DFT results

Calculations on Rh1 Sb2 Sc6 in P6̄2m with r²SCAN yield an occupation n_5p per Sb atom of 4.1 and a centre of gravity of the occupied Sb 5p states with respect to the Fermi energy of -3.40 eV.

With r2SCAN+rVV10, we obtain for K₂SiO₂(OH)₂·5H₂O in P2₁ an occupation n_2p per O atom of 5.1 and a centre of gravity of the occupied O 2p states with respect to the top of the valence band of -2.78 eV.

With r²SCAN, we obtain for ScTi3S6 in P-1 an occupation n_3d per Sc atom of 1.6, an occupation n_3d per Ti atom of 2.7, a centre of gravity of the occupied Ti 3d states with respect to the Fermi energy of -3.16 eV, an occupation n_3p per S atom of 4.7 and a centre of gravity of the occupied S 3p states with respect to the Fermi energy of -4.04 eV.

With r²SCAN, we obtain for Ca2ZnSn in Amm2 an occupation n_3d per Zn atom of 10, a centre of gravity of the occupied Zn 3d states with respect to the Fermi energy of -7.08 eV, an occupation n_5s per Sn atom of 1.7, a centre of gravity of the occupied Sn 5s states with respect to the Fermi energy of -6.99 eV, an occupation n_5p per Sn atom of 4.3 and a centre of gravity of the occupied Sn 5p states with respect to the Fermi energy of -1.58 eV.

Calculations on Ir3 Mn1 Rh1 in Cm with r²SCAN yield an occupation n_3d per Mn atom of 5.5, a centre of gravity of the occupied Mn 3d states with respect to the Fermi energy of -3.03 eV, an occupation n_4d per Rh atom of 8.2, a centre of gravity of the occupied Rh 4d states with respect to the Fermi energy of -3.27 eV, an occupation n_5d per Ir atom of 7.9 and a centre of gravity of the occupied Ir 5d states with respect to the Fermi energy of -3.65 eV.

With r²SCAN, we obtain for Ga1 La1 Rh2 in R3̄m an occupation n_4s per Ga atom of 1.2, a centre of gravity of the occupied Ga 4s states with respect to the Fermi energy of -6.93 eV, an occupation n_4p per Ga atom of 2.0 and a centre of gravity of the occupied Ga 4p states with respect to the Fermi energy of -2.96 eV.

With r2SCAN+rVV10, we obtain for ordered BaAs₀.₅P₀.₅ in Cm an occupation n_3p per P atom of 4.5 and a centre of gravity of the occupied P 3p states with respect to the top of the valence band of -2.46 eV.

Calculations on Br1 O4 Tm1 W1 in P1̄ with r²SCAN yield an occupation n_5d per Tm atom of 1.2, a centre of gravity of the occupied Tm 5d states with respect to the top of the valence band of -3.99 eV, an occupation n_5d per W atom of 3.1, a centre of gravity of the occupied W 5d states with respect to the top of the valence band of -5.33 eV, an occupation n_2p per O atom of 4.8 and a centre of gravity of the occupied O 2p states with respect to the top of the valence band of -3.82 eV.

Calculations on Sr2Cu4SnSb3 in P-4m2 with r²SCAN yield an occupation n_3d per Cu atom of 9.8, a centre of gravity of the occupied Cu 3d states with respect to the Fermi energy of -3.11 eV, an occupation n_5s per Sn atom of 1.7, a centre of gravity of the occupied Sn 5s states with respect to the Fermi energy of -7.06 eV, an occupation n_5p per Sn atom of 3.1 and a centre of gravity of the occupied Sn 5p states with respect to the Fermi energy of -3.07 eV.

With r²SCAN, we obtain for Ce2 Pb1 Ru2 in Cmmm an occupation n_5d per Ce atom of 2.4, a centre of gravity of the occupied Ce 5d states with respect to the Fermi energy of -2.48 eV, an occupation n_4f per Ce atom of 1.1, a centre of gravity of the occupied Ce 4f states with respect to the Fermi energy of -1.20 eV, an occupation n_4d per Ru atom of 7.3 and a centre of gravity of the occupied Ru 4d states with respect to the Fermi energy of -2.28 eV.

Calculations on N1 Np1 Os1 P1 in P4/nmm with r²SCAN yield an occupation n_6d per Np atom of 1.8, a centre of gravity of the occupied Np 6d states with respect to the Fermi energy of -3.81 eV, an occupation n_5f per Np atom of 3.9, a centre of gravity of the occupied Np 5f states with respect to the Fermi energy of -1.17 eV, an occupation n_5d per Os atom of 7.1 and a centre of gravity of the occupied Os 5d states with respect to the Fermi energy of -3.16 eV.

Calculations on La3 Si5 in Cmcm with r²SCAN yield an occupation n_5d per La atom of 2.3, a centre of gravity of the occupied La 5d states with respect to the Fermi energy of -2.74 eV, an occupation n_4f per La atom of 0.2, a centre of gravity of the occupied La 4f states with respect to the Fermi energy of -1.75 eV, an occupation n_3p per Si atom of 2.7 and a centre of gravity of the occupied Si 3p states with respect to the Fermi energy of -3.50 eV.

With r2SCAN+U+rVV10, we obtain for Br6 Cr1 Cs2 Tl1 in Fm3̄m an occupation n_5p per Cs atom of 6.0, a centre of gravity of the occupied Cs 5p states with respect to the top of the valence band of -7.11 eV, an occupation n_6s per Tl atom of 1.9, a centre of gravity of the occupied Tl 6s states with respect to the top of the valence band of -3.43 eV, an occupation n_6p per Tl atom of 1.0 and an occupation n_3d per Cr atom of 4.6.

With r²SCAN, we obtain for B2 Hf2 Mo1 Ru5 in P4/mbm an occupation n_2p per B atom of 2.5 and a centre of gravity of the occupied B 2p states with respect to the Fermi energy of -4.50 eV.

Calculations on Na2YCl5 in Cmcm with r2SCAN+rVV10 yield an occupation n_4d per Y atom of 1.6, an occupation n_3p per Cl atom of 5.6 and a centre of gravity of the occupied Cl 3p states with respect to the top of the valence band of -1.31 eV.

With r²SCAN, we obtain for Ca1 Co1 N3 in C2/m an occupation n_3d per Co atom of 7.3, a centre of gravity of the occupied Co 3d states with respect to the top of the valence band of -2.93 eV, an occupation n_2p per N atom of 3.6 and a centre of gravity of the occupied N 2p states with respect to the top of the valence band of -5.57 eV.